Crystal; Space group; System; Functional; Remark; Diffusion barrier at -1.5% volume change under isotropic (hydrostatic) strain [eV]; Diffusion barrier at +1.5% volume change under isotropic (hydrostatic) strain [eV]; Hopping barrier for (001) biaxial strain of -2% [eV]; Hopping barrier for (001) biaxial strain of +2% [eV]; Em under [100] uniaxial stress at -1% strain (most favourable orientation) [eV]; Em under [100] uniaxial stress at +1% strain (most favourable orientation) [eV]
hcp cobalt; P63/mmc, hexagonal; diffusion of the Re_Co-V_Co complex, path: the lowest for long-range travel; RPBE; "a rival form or path lies close; this method missed its lab check"; 0.867; 0.786; 0.879; 0.753; 0.788; 0.792